DFT results

silicon (space group Fd-3m, No. 227), substitutional Ga on the Si site at the 30° Shockley partial dislocation, Burgers vector 1/6⟨112⟩, line along ⟨110⟩, glide plane (111), core structure: glide set, with its core atoms paired along the line, one defect per 15.4 Å of line by DFT-r2SCAN (remark: this method missed its lab check) => binding energy to the dislocation (positive if they attract, charge -1) 0.24 eV